## In-Ga-Zn oxide (amorphous, 1:3:6 metal atomic ratio), O atom (bonded to 1 In, 1 Ga and 2 Zn at 1.94 to 2.27 Å), pristine, quenched model 5
r2SCAN meta-GGA results
remark: such values missed their lab check; a learned potential made the glass
quadrupole coupling C_Q of ¹⁷O: -2.56 MHz
field-gradient asymmetry η: 0.72

## In-Ga-Zn oxide (amorphous, 1:3:2 metal atomic ratio), O atom (neighbours Ga at 1.79 Å (which has 4 O), Ga at 1.96 Å (5 O), In at 2.33 Å (4 O); 3.23 Å from the defect) at an O vacancy with one H 2.5 Å away (charge -1; as H on metal; the missing O was bonded to 2 In, 1 Ga and 1 Zn; the metals nearest to the vacant site are In at 1.8 Å, In at 1.9 Å, Ga at 2.3 Å, Zn at 2.5 Å and Zn at 3.7 Å)
r2SCAN meta-GGA results
remark: such values missed their lab check; a learned potential made the glass; metals trap two of the electrons, and in HSE06 such forms are almost never as stable as charge +1
quadrupole coupling C_Q of ¹⁷O: 5.42 MHz
field-gradient asymmetry η: 0.31